DFT results

GGA-PBE predicts that SnSiGe2 (P3m1) (+1.5% uniaxial strain along [11-20]) has a density of electronic states g(E) within roughly 0.2 eV on either side of the Fermi level of 0.046 states/eV per atom.